Computed values

We ran r²SCAN+rVV10 on PtC6N4H12Cl2 (space group P-1, no. 2) and found that its average Pt Bader charge is 0.85 e, its average C Bader charge is 0.79 e, its average N Bader charge is -1.34 e, its average H Bader charge is 0.07 e and its average Cl Bader charge is -0.52 e. When NiPdPtCu (space group P4mm) is calculated with r2SCAN meta-GGA, the average Ni Bader charge is 0.41 e, the average Pd Bader charge is -0.27 e, the average Pt Bader charge is -0.43 e and the average Cu Bader charge is 0.30 e. We ran r2SCAN meta-GGA on LaPtZn (space group Pnma, no. 62) and found that its average La Bader charge is 1.49 e, its average Pt Bader charge is -1.56 e and its average Zn Bader charge is 0.06 e. We ran r²SCAN+U on Fe9Ti3O16 (space group Pnnm, no. 58) and found that its average Fe Bader charge is 1.55 e, its average Ti Bader charge is 2.36 e and its average O Bader charge is -1.31 e.